SrPb3O4 (Pm-3m)
functional: DFT (LDA)
shear modulus (Hill average): 51.20 GPa
Young's modulus (Hill average): 133.5 GPa
elastic constant C11: 219.7 GPa
elastic constant C12: 60.16 GPa
elastic constant C44: 37.76 GPa
Poisson's ratio (Hill average): 0.304

ZnZrO3 (zinc zirconate) (Pnma)
functional: DFT-PBEsol
remark: without LO-TO splitting
highest zone-center phonon frequency: 717 cm-1

Ga4SbAsBi2 (I-4)
functional: DFT (r2SCAN)
remark: without LO-TO splitting
highest zone-center phonon frequency: 235 cm-1

ZrGeO4 (zirconium orthogermanate) (Cmmm)
functional: N12
lowest optical phonon at the zone centre (negative if imaginary): 137.3 cm⁻¹
mean electronic relative permittivity: 4.670
long-wavelength refractive index (mean over directions): 2.161

ZnPtHf4 (P4/mmm)
functional: PET-MAD-S 1.6 (machine-learned potential)
formation energy: -0.5 eV/atom

MoW2Ta3 (P4/mmm)
functional: rev-vdW-DF2
volume: 17 Å³/atom

InNaRb2I4 (P2/m), -0.75% (100) biaxial strain
functional: DFT-PBEsol
remark: without LO-TO splitting
highest zone-center phonon frequency: 117 cm-1

In4Se5S (Cm)
functional: r2SCAN+D3(BJ)
shortest distance from Se to its first shell of neighbours: 2.620 Å
longest distance from Se to its first shell of neighbours: 2.815 Å

Cr2InB2 (Cmmm), +3% uniaxial strain along [010]
functional: SevenNet-l3i5 (machine-learned potential)
lowest optical phonon at the zone centre (negative if imaginary): 67.14 cm⁻¹

AlSnCsF6 (P1)
functional: hybrid DFT (HSE06)
mean electron effective mass: 0.93 m_e

AlIn3P2As2 (R3m)
functional: WC
remark: doubtful: it includes the strain energy of another functional's geometry
formation energy: -0.3 eV/atom

Cu2BaGeSe4 (I222), +1.5% (001) biaxial strain
functional: r2SCAN+rVV10
energy relative to the unstrained cell: 2.748 meV/atom
mean in-plane stress, positive in tension: 1.148 GPa

LiAgSe (F-43m)
functional: MACE-MPA-0 (machine-learned potential)
lowest optical phonon at the zone centre (negative if imaginary): 103.7 cm⁻¹

Al3PSb2 (Imm2), +1.5% biaxial strain in the (001) plane
functional: PET-OMat-S (machine-learned potential)
volume: 27 Å³/atom

Al3Ga2Ta (P-4m2), cell parameters taken from HfGa2Al3
functional: hybrid DFT (HSE06)
theoretical band gap: 0.0 eV

ZnAuZrMg (F-43m)
functional: DFT-PBEsol
formation energy: -0.5 eV/atom

NbTaZr (I4mm)
functional: DFT (r2SCAN)
density of states within about 0.2 eV of the Fermi level: 1.261 states/eV per atom
mean Fermi velocity: 3.710 10⁵ m/s
Drude plasma energy (mean over directions): 5.424 eV
Drude plasma energy (in the basal plane): 5.897 eV
Drude plasma energy (along c): 4.324 eV
resistivity times mean free path, ρλ (mean over directions): 7.460 10⁻¹⁶ Ω m²

CuAuV2 (P4/mmm)
functional: DFT (r2SCAN)
phonon-limited resistivity at 300 K: 25 μΩ cm

AuGeAs2 (C2/m)
functional: DFT (LDA)
remark: doubtful: it includes the strain energy of another functional's geometry
formation energy: 0.0 eV/atom

InY3O (Pm-3m)
functional: BEEF-vdW
volume: 22 Å³/atom

GaRh2BaAs (I4mm)
functional: r2SCAN-L
density of states within about 0.4 eV of the Fermi level: 0.356 states/eV per atom

YZnSi (I41md), on the lattice of LaZnSi
functional: DFT-PBEsol
density of states within about 0.2 eV of the Fermi level: 0.446 states/eV per atom
Drude plasma energy (mean over directions): 3.941 eV
Drude plasma energy (in the basal plane): 3.947 eV
Drude plasma energy (along c): 3.927 eV
resistivity times mean free path, ρλ (mean over directions): 17.82 10⁻¹⁶ Ω m²
resistivity times mean free path, ρλ (in the basal plane): 17.64 10⁻¹⁶ Ω m²

epsilon-diindium trisulfide, -1% (11-20) biaxial strain
functional: DFT (r2SCAN)
energy relative to the unstrained cell: 1.658 meV/atom
mean in-plane stress, positive in tension: -1.216 GPa

InIr5 (P-62m), cell parameters taken from Pt5In
functional: LDA (VWN)
density of states within about 0.2 eV of the Fermi level: 0.968 states/eV per atom